Simulation summary

PBE run on In2GaAs3 (space group P3m1) finished: unit-cell parameter a = 4.272 Å, cell parameter along the c axis = 20.96 Å